Calculated properties

PET-OMat-S (machine-learned potential) predicts that ordered ZnS0.8Te0.2 [No. 119] has a lowest optical phonon at the zone centre (negative if imaginary) of 47.40 cm⁻¹.
PET-MAD-S 1.6 (machine-learned potential) gives BeCd2 [Amm2] a lowest optical phonon at the zone centre (negative if imaginary) of 32.21 cm⁻¹.
MACE-MPA-0 (machine-learned potential) predicts that cerium hexaboride [No. 221] has a lowest optical phonon at the zone centre (negative if imaginary) of 190.9 cm⁻¹.
GGA-PBEsol gives LuCuNBr [No. 156] (at the lattice parameters of LuCuNI) a lowest optical phonon at the zone centre (negative if imaginary) of -66.42 cm⁻¹ and a mean electronic relative permittivity of 6.800.
LDA gives ScInN2 [P4/mmm] (-1% uniaxial strain along [110]) a lowest optical phonon at the zone centre (negative if imaginary) of 145.8 cm⁻¹.
GGA-PBEsol predicts that CuGaO2 [Pna21] (-1.5% biaxial strain in the (100) plane) has a lowest optical phonon at the zone centre (negative if imaginary) of 53.01 cm⁻¹.
GGA-PBE gives Mg4SnSiO8 [No. 12] a lowest optical phonon at the zone centre (negative if imaginary) of 145.2 cm⁻¹, a mean electronic relative permittivity of 3.311 and a long-wavelength refractive index (mean over directions) of 1.819.
optB88-vdW predicts that CdI2-type hafnium(IV) selenide has a lowest optical phonon at the zone centre (negative if imaginary) of 91.83 cm⁻¹.
PET-OMat-S+D3(BJ) (machine-learned potential) predicts that a 2D form of dibismuth tritelluride (in-plane strain: +2%, biaxial) has a lowest optical phonon at the zone centre (negative if imaginary) of 37.04 cm⁻¹.
GFN1-xTB (tight binding) gives ordered Si0.5Ge0.5 [No. 160] ((0001)-plane biaxial strain: +0.5%) a lowest optical phonon at the zone centre (negative if imaginary) of 71.12 cm⁻¹.
GGA-PBEsol gives ordered Sn0.25Si0.75 [No. 115] a lowest optical phonon at the zone centre (negative if imaginary) of 90.99 cm⁻¹.
GGA-PBE gives cristobalite-type germanium(IV) oxide [No. 92] a lowest optical phonon at the zone centre (negative if imaginary) of 64.81 cm⁻¹.
GGA-PBEsol gives lithium indate [No. 166] a lowest optical phonon at the zone centre (negative if imaginary) of 114.1 cm⁻¹.
LDA gives ordered Zn0.5Cd0.5Te [No. 115] ((001)-plane biaxial strain: +2.4%) a lowest optical phonon at the zone centre (negative if imaginary) of 46.42 cm⁻¹.
GGA-PBEsol predicts that rock-salt TiN [Fm-3m] (+1.5% biaxial strain in the (001) plane, other dimensions held) has a lowest optical phonon at the zone centre (negative if imaginary) of 488.4 cm⁻¹.
LDA gives ordered Si0.125Ge0.875 [No. 156] a lowest optical phonon at the zone centre (negative if imaginary) of 49.52 cm⁻¹.
PET-OMat-S (machine-learned potential) predicts that pyrite ferrous disulfide [No. 205] has a lowest optical phonon at the zone centre (negative if imaginary) of 195.1 cm⁻¹.
r²SCAN gives C15 Be2Ta (at 12 gigapascals) a lowest optical phonon at the zone centre (negative if imaginary) of 193.3 cm⁻¹.
PET-OMAD-S (machine-learned potential) predicts that ordered AlP0.75As0.25 [No. 160] has a lowest optical phonon at the zone centre (negative if imaginary) of 64.37 cm⁻¹.
rev-vdW-DF2 gives a sheet of WTeSe a lowest optical phonon at the zone centre (negative if imaginary) of 80.87 cm⁻¹.
GGA-PBEsol predicts that SiTeH2 [No. 123] has a lowest optical phonon at the zone centre (negative if imaginary) of 43.16 cm⁻¹.
GGA-PBEsol gives wurtzite mercury(II) telluride a lowest optical phonon at the zone centre (negative if imaginary) of 17.14 cm⁻¹.
PET-OMat-S (machine-learned potential) predicts that Sn6BiAs3 [No. 166] has a lowest optical phonon at the zone centre (negative if imaginary) of 22.94 cm⁻¹.
PET-OMat-S (machine-learned potential) gives ScBiFe2O6 [No. 146] a lowest optical phonon at the zone centre (negative if imaginary) of 122.1 cm⁻¹.